Simulation summary

Compound & Symmetry & Method & Remark & Average distance between each Ta atom and its closest neighbour [Å] \\
\hline
MgTaVO6 & Amm2, #38 & PBEsol & doubtful & 1.739 \\